Simulation summary

| Formula | System | Method | Remark | Result |
|---|---|---|---|---|
| hydrogenated amorphous carbon (a-C:H) with 36% H (modelled as C96H54) | one Ar atom, at one cell's bottleneck, centred 1.6 Å from the nearest atom of the undisturbed glass, closest contact Ar to H 2.04 Å | PBE0-D3(BJ) on r²SCAN+rVV10 geometries | not checked against measurements; the glass is a bond-switching model | gas permeation barrier, taken as the maximum insertion energy along the easiest path through the glass with respect to the free gas 2.29 eV; diffusion activation energy ED (maximum along the most favourable pathway through the glass, measured from the most stable site) 2.25 eV |
| organosilicate glass (SiCOH) with CH3/Si = 1/3 (Si₃₀C₁₀O₅₅H₃₀ model) | one NO molecule | rev-vdW-DF2 on r²SCAN+rVV10 geometries | not checked against measurements; the glass is a bond-switching model; the search can miss sites where the gas takes an electron or reacts; in some cells the gas only turns or shifts at the saddle, or the top is approximate, as no saddle converged, or the barrier is only a lower bound for its path | permeation energy barrier ΔE_perm (top of the easiest pathway through the glass, with the free gas as zero), median value for 5 cells 0.38 eV |